formula, system, theory, remark, result
OH-terminated α-cristobalite SiO2(101) with 4.9 single Si-OH groups per nm², "band of the antisymmetric N-H stretch of NH2 bonded to Hf (one mode per cell) at the reacting site after the step O-HfI3* + NH3 → O-HfI2(NH2)* + HI (earlier: HfI4 binds at O-H and loses I as HI), 1.6 nm² cell", GGA-PBEsol, such values missed their lab check in r2SCAN+rVV10; another conformer than in r2SCAN+rVV10; the product may have lower forms, harmonic wavenumber 3476 cm-1
HCOO adsorbed on Ir(111) precovered with 2.5 Me-amd per nm², "1.61 nm² cell, Me-amd: N,N'-dimethylacetamidinate", RPBE//rev-vdW-DF2, the same calculation in rev-vdW-DF2 missed its lab check on clean surfaces; the clean surface's cell may differ in width, change in adsorption energy from the clean surface (positive if weaker) 0.14 eV